First-principles data

Cu (space group #225), Pt impurity on the (111) surface, stepped (332) slab, no reconstruction, step type: B (close-packed, triangular microfacet), terrace width: 11.7 Å, coverage: 1 Pt per 7.6 Å of step, adatom site: terrace hcp by DFT-PBEsol (remark: not checked against measurements; on a coarse k-mesh) → energy relative to the most stable adatom site on the terrace 0.02 eV